compound & space group & system & method & remark & result \\
\hline
Ir(111) (clean) & - & band of the bend of IrH bonded to 9 Ir (the higher in wavenumber of 2 such; one mode per cell) at the reacting site before the step Et* + H* → C2H6 (earlier: C2H6 dissociates at a bond to H), A$_{cell}$ = 1.0 nm² & PBEsol & not checked against measurements & IR intensity per cell with the field normal to the surface 0.1 km/mol \\
Ru(0001) (clean) & - & gain peak (mostly the scissor of CH2 bonded to three Ru) in the infrared difference spectrum (after less before, reacting groups only, field normal to the surface, 20 cm-1 line width) of the step Me* → CH2* + H* (earlier: Me is adsorbed alone), A$_{cell}$ = 1.0 nm² & r²SCAN+rVV10 & not checked against measurements; the product may have lower forms & IR band strength gained per cell, quoted for a single line with the same peak height 4.1 km/mol \\
bilayer of GaSe-type GaInS2 (S-Ga-In-S from the bottom) in AbbA CbbC stacking & - & site letters run upward through the stack, cations lowercase and anions uppercase & optB86b-vdW & not checked against measurements & valence band maximum with respect to the top-surface vacuum level -6.526 eV; energy of the conduction band bottom with the top-side vacuum level set to zero -5.138 eV \\
gaseous TeCl(NHtBu) & - & name: (tert-butylamido)chlorotellurium & CCSD(T)//ωB97X-D3(BJ) & not checked against measurements & first vertical ionization energy 8.23 eV; electron affinity (vertical) 0.09 eV; adiabatic electron affinity E$_{ea}$ 1.44 eV; vertical detachment energy (VDE) of the anion 2.84 eV \\
As-vacancy defect near the Al$_2$O$_3$–In$_{0.5}$Ga$_{0.5}$As(001) (cation-terminated) interface & - & 4.9 Å into the In0.5Ga0.5As from interface 1, the upper cation-terminated (001) face of In0.5Ga0.5As against Al2O3, at a site bonded to 2 Ga + 2 In, Fermi level at the VBM of In0.5Ga0.5As, against grey As & HSE06 & one site in one model; not checked against measurements & E$_{form}$(q = -1) 3.67 eV \\
amorphous InGaZnO4 of low density (5.24 g/cm³) & - & O atom (neighbours In at 2.07 Å (which has 5 O), In at 2.13 Å (6 O), In at 2.15 Å (5 O)), defect-free, quenched sample 6, 1 eV broadening, energy scale calibrated to ZnO's measured peak & r²SCAN with half a core hole & not checked against measurements; a learned potential made the glass & oxygen K-edge photoabsorption cross section at peak 1 of 4 0.98 Mb; X-ray absorption cross-section σ at the 2nd of 4 O K-edge peaks 0.87 Mb; O K-edge XAS peak height (absolute cross section, 3rd of 4 peaks) 0.76 Mb; absolute height of the 4th of 4 oxygen K-edge XAS peaks 0.46 Mb \\
amorphous gallium-zinc oxide (1:1 Ga:Zn) & - & Ga atom (bonded to 4 O at 1.83 to 1.92 Å), defect-free quenched configuration #4 & r2SCAN & such values missed their lab check; a learned potential made the glass & ⁷¹Ga quadrupolar coupling constant C_Q 13.2 MHz; electric field gradient asymmetry parameter 0.85 \\
ferroelectric orthorhombic hafnium(IV) oxide & - & complex of a Ta-on-Hf substitution and a Sc-on-Hf substitution, lowest formation energy configuration for each q & HSE06 & not checked against measurements & Ω$_{rel}$ for q = +1 with E$_F$ at the valence-band maximum -2.5 Å3; charge-state +1 relaxation volume, Fermi level pinned to the conduction band edge -1.0 Å3 \\
W & Pm-3n & Ag migration by the vacancy mechanism, on W's site, paired with a vacancy of W & RPBE on r²SCAN geometries & the same calculation in r2SCAN missed its lab check on differences between solutes & activation energy of diffusion with equilibrium vacancies 6.01 eV; Q at fixed vacancy concentration 2.54 eV \\
Langmuir–Hinshelwood step MoO$_2$Cl$_2$* + Si* → MoO$_2$Cl* + SiCl* on Si-precovered (8.9 Si per nm²), Si-terminated Mo$_3$Si(110) & - & lateral cell area: 1.35 nm² & r²SCAN+rVV10//rev-vdW-DF2 & the same calculation in rev-vdW-DF2 missed its lab check on clean surfaces' barriers; the surface itself rearranges; the layer rearranges into a higher form than its reference, and a lower one may exist; a lower path, on which other bonds change too, may exist; further bonds break past the saddle & change in transition-state energy from the clean surface, with both energies relative to the gas 0.54 eV \\
Mo(110) (clean surface) & - & Al atom (bonded to 3 N, and to 3 Mo of the surface) of intact adsorbed Al(NMe2)3, coverage = 0.89/nm2 & r²SCAN+rVV10 & - & shortest Al–N bond length 1.90 Å; distance from Al to its farthest bonded N neighbor 1.92 Å; smallest r(Al–Mo) to a substrate atom 2.65 Å; longest Al–Mo(surf) bond length 2.74 Å; vertical distance above the highest heavy atom of the adsorbate-free surface 2.2 Å \\
Pd in place of one Cu atom 3.5 Å below the Al-terminated θ-CuAl2(001) surface & - & - & BEEF-vdW on rescaled rev-vdW-DF2 geometries & the same calculation in rev-vdW-DF2 missed its lab check on pure metals & substitution energy of Pd for Cu relative to bulk Pd and bulk Cu -1.12 eV \\
SiO$_2$(101) surface in the α-cristobalite phase with a silanol number of 4.9 OH/nm² (single silanols) & - & etch step (*CH2)2(*O)SiF + H(g) → (*CH2)2SiF• + *OH (H• breaking the Si-O back bond, from the O side; CH2 in place of two of the site's O neighbours), 1.63 nm² slab model & HSE06-D3(BJ)//r²SCAN+rVV10 with a ωB97M-V cluster correction & r2SCAN+rVV10 missed its lab check on barriers; a lower path may exist; semilocal DFT tends to lower or remove radicals' barriers & forward barrier from the adsorbed state 2.05 eV; ΔE$_{TS}$ vs. isolated reactants 2.00 eV; reverse activation barrier 0.67 eV \\
reaction Al(CH3CH(CH2)CH3)(iPr-amd)* → Al(iPr-amd)* + CH3CH(CH2)CH3* on Al/Cu-terminated η2-CuAl(001) (axes b < c < a) & - & iPr-amd: N,N'-diisopropylacetamidinate & rev-vdW-DF2 & - & TS Al···C distance (bond cleavage) 3.03 Å; ν$_{imag}$ of the transition state (magnitude, slab frozen) 26 cm^-1; transition-state net Bader charge of the adsorbate 0.09 e; ZPE difference between transition state and initial state -0.03 eV \\
W substituted at the Ni position in non-crystalline Ni$_{50}$Zr$_{50}$ & - & average over sites & PBEsol on r²SCAN geometries & the same calculation in r2SCAN missed its lab check; a learned potential made the glass; only 1 site gave a value; sites were chosen for an easy hop of the host's atom & difference in vacancy-mediated diffusion activation energy from Ni self-diffusion, taken as barrier difference less vacancy binding energy 0.24 eV \\
regular Ga–O bond near the SiO$_2$/GaN interface on the polar faces & - & 0.0 Å into the GaN from interface 1, the Ga face, (0001), of GaN against SiO2, total charge 0, reaction: among the atoms of Ga-O + HF, a step that breaks Ga-O, Ga-F and O-H and forms Ga-F, Ga-O and O-H & HISS + transition-state theory with a kT/h prefactor & one path at one site in one model; a more direct path may be much lower; not checked against measurements & decadic logarithm of the forward rate constant in 1/s, corrected for zero-point energy, at 125 °C 6.1; decadic logarithm of the forward rate constant in 1/s, corrected for zero-point energy, at 400 °C 9.1; log10 of the ZPE-corrected reverse rate constant in s⁻¹ at 125 °C -2.8; log10 of the ZPE-corrected reverse rate constant in s⁻¹ at 400 °C 3.9 \\